Computed values

olivine-type Mg₂GeSe₄, Ge-on-Mg antisite (Ge_Mg), 4a site at (0, 0, 0); r2SCAN with HSE06 band edges (remark: further charges may be stable); emission width at 300 K (electron capture at charge +1) 0.32 eV
MgZnO₂ [No. 156], (101̄0) facet, top layer MgO, then ZnO, from the bulk band edges; DFT-HSE06; ionization energy 6.08 eV